Calculated properties

Calculations on a sheet of GeSb2Se4 (-1% uniaxial strain in its plane, at right angles to a shortest lattice vector) with rev-vdW-DF2 (remark: doubtful) yield an electron affinity (EA) of 4.9 eV.
Calculations on Be2RuPt [#123] (+3.6% shear strain between [100] and [001]) with PBE yield a calculated E_gap of 0.0 eV.